reaction TiCl$_{3}$(NCO)⁺(g) → TiCl$_{2}$(NCO)(g) + Cl⁺(g) by ωB97M-V//ωB97X-D3(BJ) (remark: not checked against measurements) → energy of dissociation at 0 K 5.73 eV
the gas-phase dissociation Mg(NCO)2⁺ → Mg(NCO) + NCO⁺ by ωB97M-V//ωB97X-D3(BJ) (remark: not checked against measurements) → energy of dissociation at 0 K 5.88 eV
gas-phase dissociation Mo(CO)4(CNMe)⁻ → Mo(CO)3(CNMe)⁻ + CO, CNMe: methyl isocyanide by ωB97M-V//ωB97X-D3(BJ) (remark: not checked against measurements) → energy of dissociation at 0 K 1.72 eV
dissociation of Mg(SiH$_{3}$)$_{2}$⁺ into Mg(SiH$_{3}$) and SiH$_{3}$⁺ in the gas phase by ωB97M-V//ωB97X-D3(BJ) (remark: not checked against measurements) → energy of dissociation at 0 K 2.57 eV
gas-phase dissociation GaCl(OiPr)⁺ → GaCl⁺ + OiPr by ωB97M-V//ωB97X-D3(BJ) (remark: not checked against measurements; the ion is at best metastable) → energy of dissociation at 0 K 3.94 eV
the gas-phase dissociation WCp2H⁻ → WCpH + Cp⁻ by ωB97M-V//ωB97X-D3(BJ) (remark: not checked against measurements) → energy of dissociation at 0 K 4.13 eV
dissociation of AuCl(PH$_{3}$)⁺ into AuCl and PH$_{3}$⁺ in the gas phase by ωB97M-V//ωB97X-D3(BJ) (remark: not checked against measurements) → energy of dissociation at 0 K 2.62 eV
gas-phase dissociation Mo(EtCp)2H⁻ → Mo(EtCp)2⁻ + H by ωB97M-V//ωB97X-D3(BJ) (remark: not checked against measurements) → energy of dissociation at 0 K 2.78 eV